Computed values

Formula & Space group & Case & Method & Remark & Result & observed \\
\hline
AlInCu$_{2}$Pt$_{2}$Ti$_{2}$ & P$\bar{4}$m2, no. 115 & Nb atom occupying a Ti lattice site (14-fold site), 1 out of 8 & MACE-MPA-0 (machine-learned potential) & - & energy of substitution 0.83 eV & - \\
calcium orthostannate & Pbam, no. 55 & P atom occupying an O lattice site (4-fold site), 1 out of 16 & HSE & - & calculated width of the largest electronic gap close to E$_{F}$ 1.371 eV; calculated gap between the highest occupied and lowest unoccupied levels 1.371 eV; total magnetization of the cell 1 Bohr magnetons; maximum local spin moment 0.527 Bohr magnetons & undoped Ca2SnO4 (Pbam): band gap = 5.05 eV \\
ordered Hf$_{0.5}$Ti$_{0.5}$Se$_{2}$ & Pc, no. 7 & - & GGA-PBEsol & doubtful: the gap is so narrow that the bands may be inverted & m$_{e}$* 2.09 m_e & - \\
CaLaCuTe3 & P21/m & (001) surface, 9.6 Å film & HSEsol & - & CBM depth below vacuum 3.70 eV & - \\